First-principles data

## VGaF$_{6}$ (R-3), +2.25% (0001) biaxial strain, out-of-plane dimension fixed
LDA results
remark: doubtful: it relaxed to a cell whose proportions differ from the given one's by over 8%
net spin moment: 0.2 μB/atom